Computed values

r²SCAN gives Ag3Ga (Pmmn) an energy of formation of 0.01 eV per atom.